At the PBE level, Fe substituting for Ti in a sheet of TiCl3 (1 in 8) shows a cell length a of 6.113 angstrom, a vertical distance between the top and bottom atoms of 2.822 angstrom, an average distance from the dopant site to its 6 nearest neighbors of 2.452 angstrom and a relative change in area per atom of 0.783 %. According to PBEsol, neutral Ti on the Ba site in TiSnBa2O6 [Amm2, #38] (30-atom cell) (remark: doubtful: the moment doesn't fit the electron count, so bands are partly filled on this k-mesh) has a total magnetization of the cell of 1.5 μB and a largest single-site spin moment (m_max) of 0.612 μB. According to AM05, a (110) slab of NiPtCoMn (about 8 Å thick (on the ordered crystal's own axes)) has a work function Φ of 4.7 eV. At the LAK level, Sn substituting for In in InN [F-43m, #216] (1 in 16) (remark: doubtful: it includes the strain energy of another functional's geometry) shows a substitution energy of 0.4 eV. At the LDA level, a 2D form of MoSTe [R3m, #160] (4 layers) shows a theoretical energy band gap of 0.0 eV. At the MACE-MPA-0 (machine-learned potential) level, neutral As on the Ga site in ordered In0.75Ga0.25As [P-43m, #215] (32-atom cell, from the pure elements) shows a formation energy E_f of 1.5 eV. According to LDA, TaCu3SeS3 [R3m, #160] has a directional harmonic mean hole mass ⟨1/mh*⟩⁻¹ of 0.719 m_0. According to rSCAN, the (110) surface of CdO [Fm-3m] (20.3 Å film) (remark: doubtful: it includes the strain energy of another functional's geometry) has a surface energy of 1.5 J/m². As measured, CdO (Fm-3m) has a mean surface energy of 0.5 J/m² (rough surface enthalpy from heat of dissolution of powder, heat of solution calorimetry). At the GLLB-SC level, Ge2BiSb3Te8 [Pm, #6] shows a theoretical largest spacing between adjacent energy levels near the Fermi level of 0.426 eV and a theoretical energy gap between occupied and unoccupied states of 0.426 eV. According to PBE, NbTaNa2O6 [R3, #146] has a ρ of 5.628 g/cc, a mean distance to the closest neighbouring atom of 2.026 angstrom, a cell length a of 5.544 angstrom, a lattice parameter c of 13.82 angstrom and an average distance between Na and its 6 nearest neighbours of 2.522 angstrom. At the HSE06@PBE level, C substituting for Ge (site 4 of 4) in ordered GeS0.5Te0.5 [Cm, #8] (1 in 16) shows a theoretical largest spacing between adjacent energy levels near the Fermi level of 0.603 eV and a theoretical energy gap between occupied and unoccupied states of 0.603 eV. According to PBE, a neutral Cd vacancy in Cd2MgO3 [P-3m1, #164] (24-atom cell, from the pure elements) has a formation energy E_f of 3.9 eV. According to PBEsol, Cu3Au(11-20) [R-3m, #166] (4.0 Å film) (remark: doubtful: the k-mesh, or the interpolation on it, may be too coarse) has a work function Φ of 4.7 eV. According to PBE, ZrTa4C5 [R-3m] has a cell length a of 3.195 angstrom and a lattice parameter c of 39.18 angstrom. At the LDA level, neutral interstitial H in Ga3Mg [P63/mmc, #194] (24-atom cell, Mg-rich) (remark: doubtful: it includes the strain energy of another functional's geometry) shows a formation energy E_f of 0.3 eV. According to PBE, a neutral Mg vacancy in antifluorite Mg2Ge [Fm-3m] (24-atom cell) has a total magnetization of the cell of 0.002 μB and a largest single-site spin moment (m_max) of 0.000 μB. At the MACE-MPA-0 (machine-learned potential) level, orthorhombic MgSiN2 shows a volume of 11 Å³ per atom. According to PBE, MnNb(10-10) [R-3m, #166] (5.2 Å film) (remark: doubtful) has a mean density of states in a window of roughly ±0.2 eV centred on EF of 1.260 states/eV per atom. According to PBE+D3(BJ), TiMoS4 [Cm] has a mean density of states in a window of roughly ±0.2 eV centred on EF of 0.572 states/eV per atom. According to PBEsol, BaNi2Bi2O8 [R-3] has a formation enthalpy of -1.1 eV atom⁻¹. At the WC level, β1-ZnNi(110) (9.6 Å film) shows a mean density of states in a window of roughly ±0.2 eV centred on EF of 0.409 states/eV per atom. At the PBE+D3(BJ) level, ordered In0.25Ga0.75Se [P21/m, #11] shows an incompressibility of 29 GPa. According to PBE, CaCu5-type Pt5Sr has a mean density of states in a window of roughly ±0.4 eV centred on EF of 0.725 states/eV per atom. At the HSE06@PBE level, a sheet of SnPtS2Se2 [C2/m] (1 layer) shows an electron affinity (EA) of 4.5 eV.